According to Boltzmann equation in r2SCAN, Mg₂CaH₆ [P-31m] (temperature: 300) has an average lattice thermal conductivity at 300 K (r2SCAN) of 8.7 W/(m K), a smallest principal value of the lattice thermal conductivity tensor at 300 K from the Boltzmann transport equation with r²SCAN of 8.58 W/(m K), a κ_L,max/κ_L,min at 300 K (r2SCAN, BTE) of 1.02, an average phonon broadening relative to mode frequency at 300 K from the BTE with the r2SCAN functional of 1.68 % and a relative coherence contribution to the lattice thermal conductivity at 300 K (BTE, r2SCAN) of 3.02 %.

According to r²SCAN, β-barium tetraborate has a volume of 8.9 A^3/atom.